Simulation summary

bare Rh(111), surface Rh atom (bonded to 9 Rh, and to P of the adsorbate; 0.1 Å above the adsorbate-free surface's top heavy atom) beside intact adsorbed PCl3, coverage 1.01 per nm²
functional: PBEsol ΔSCF on r2SCAN+rVV10 geometries
remark: its lab check passed, but had no case like this; at best metastable, as a reacted form is lower
EB(Rh 3d5/2) (EF = 0, calibrated to one experimental line): 307.39 eV
Rh 3d5/2 binding energy shift relative to the substrate peak: 0.17 eV